Simulation summary

1. an extra Ag atom in organosilicate glass (SiCOH) with two methyl groups to three Si, charge +1, mean over cells' lowest sites: r²SCAN (remark: the glass is a bond-switching model) net Bader charge of Ag 0.72 e, total magnetization 0.0 μ_B
2. VN in P-6m2, Ag migration by the vacancy mechanism, on V's site, paired with a vacancy of V: r²SCAN (remark: a structure wasn't relaxed in its final electronic state) Bader charge on Ag at the saddle point 0.52 e, m_Ag at the TS 0.02 μ_B, saddle-point relaxation volume 7.3 Å3, minimum Ag-N distance at the transition state 2.18 angstrom, minimum Ag-V distance at the transition state 2.62 angstrom
3. interstitial Ag in amorphous Ni55W45, initially placed in the largest voids and relaxed, averaged over sites: r²SCAN (remark: a learned potential made the glass) QB(Ag) at the TS of the lowest-Ea hop -0.36 e, V_Bader(Ag) at the lowest-barrier saddle point 15.5 Å3, magnetic moment of Ag at the saddle point of the lowest-barrier hop 0 μ_B, dNN(Ag) at the saddle point of the lowest-barrier hop 2.42 angstrom
4. B2 Zr1 in P6/mmm, silver-on-zirconium substitution (Ag_Zr): r²SCAN Ag Bader charge 0.27 e, local magnetic moment on Ag 0 μ_B, relaxation volume 0.9 Å3, d_min(Ag-B) 2.57 angstrom, d_min(Ag-Zr) 3.14 angstrom
5. interstitial Ag in amorphous AlN, total charge 0, sample mean over the set of cells: r²SCAN (remark: a learned potential made the glass; charge or spin leaves the guest in some cells) Bader charge of Ag in the initial-state minimum before the hop -0.08 e, total spin magnetic moment at the initial NEB endpoint 1 μ_B, closest-atom distance from Ag at the starting site for migration 2.27 angstrom, deformation energy of the glass, initial site of the hop 1.12 eV